DFT results

| formula | system | method | remark | result |
|---|---|---|---|---|
| Yb-doped, O-deficient tetragonal HfO₂ (P42/nmc) with Yb on 18.8% of cation sites and compensating vacancies on 4.69% of O sites | zero pressure, one Hf₂₆Yb₆O₆₁ SQS | r2SCAN+rVV10 | the tetragonal cell is distorted, and is tetragonal only on average; nearer to cubic than to tetragonal | crystal volume per cation-sublattice site 33.22 Å^3 |
| ZrO₂:Mg (Pca2₁, 3.12% cation-site substitution, 1.56% of O sites vacant for charge balance) | (111) film under +2% biaxial strain, one quasirandom Zr₃₁MgO₆₃ supercell, lowest of the unconstrained polarization-reversal paths found, 32 f.u. reversed | r2SCAN+rVV10 | - | volume per cation site (TS) 34.33 Å^3; calculated E_g (at the transition state) 4.39 eV |
| Ti/C co-substituted wurtzite Al₀.₆₇Sc₀.₃₃N (8.33% of cation sites Ti, 8.33% of anion sites C) | zero pressure, one Al₂₈Sc₁₆Ti₄C₄N₄₄ SQS | r2SCAN+rVV10 | - | crystal volume per cation-sublattice site 23.38 Å^3; c/a ratio 1.494; mean internal coordinate u 0.4032 |
| polar Pca2₁ ZrO₂ with cation-site fractions of 6.25% Gd and 6.25% Ta | stress-free, single Zr₂₈Gd₂Ta₂O₆₄ special quasirandom structure, lowest-barrier path found without constraints for polarization reversal in 32 formula units | r2SCAN+rVV10 | 4f levels left out | volume per cation site (TS) 34.23 Å^3; calculated E_g (at the transition state) 4.30 eV |
| wurtzite GaN with 16.7% Gd on the cation sublattice | (0001) thin film under -1% biaxial strain, one quasirandom Ga₄₀Gd₈N₄₈ supercell | r2SCAN+rVV10 | - | crystal volume per cation-sublattice site 24.38 Å^3; c/a ratio 1.630; mean internal coordinate u 0.3779; average biaxial film stress σ_f (compressive negative) -3.4 GPa |
| Bi-doped antipolar orthorhombic Pbca Hf₀.₅Zr₀.₅O₂ with 18.8% Bi on the cation sites and 4.69% charge-compensating O vacancies on the O sites | zero pressure, one Hf₁₃Zr₁₃Bi₆O₆₁ SQS | r2SCAN+rVV10 | - | crystal volume per cation-sublattice site 34.73 Å^3 |
| Al₀.₇₅Sc₀.₂₅N in the flat-layer P6_3/mmc-type hexagonal structure (planarity imposed), 8.33% of cation sites occupied by B | Al₃₂Sc₁₂B₄N₄₈ SQS supercell, one configuration, coherent with wurtzite (0001) at +3% biaxial strain | r2SCAN+rVV10 | - | crystal volume per cation-sublattice site 20.79 Å^3; c/a ratio 1.334; average biaxial film stress σ_f (compressive negative) -0.3 GPa |
| polar orthorhombic (Pca21) HfO2 with Ba on 6.25% of the cation sites and Mo on 6.25% of the cation sites | stress-free, one quasi-random Hf28Ba2Mo2O64 cell | r2SCAN+rVV10 | - | crystal volume per cation-sublattice site 34.17 Å^3; ⟨δ_polar⟩ of the anions from fluorite sites 0.265 angstrom |